orthorhombic Hf2 N1 in Pnnm, face: (1 1 1), rich: N by DFT-r2SCAN => γ_(111) (most stable termination, N-rich limit) 2.01 J/m^2, work function of the energetically preferred (111) termination in the nitrogen-rich limit 4.20 eV